Simulation summary

Task: estimate the r²SCAN result for Nb2Pt9Al [No. 123].
Answer: imaginary part of the dielectric constant due to interband transitions at 3 eV 30 and imaginary part of the dielectric constant due to interband transitions at 5 eV 8.3

Task: estimate the r²SCAN result for MgNb2Ru3 [No. 123].
Answer: imaginary part of the dielectric constant due to interband transitions at 3 eV 27 and imaginary part of the dielectric constant due to interband transitions at 5 eV 15

Task: estimate the r²SCAN result for Ti2MoFe [No. 123].
Answer: imaginary part of the dielectric constant due to interband transitions at 3 eV 21 and imaginary part of the dielectric constant due to interband transitions at 5 eV 11

Task: estimate the r²SCAN result for CrNi5 [No. 65].
Answer: imaginary part of the dielectric constant due to interband transitions at 3 eV 16 and imaginary part of the dielectric constant due to interband transitions at 5 eV 5.7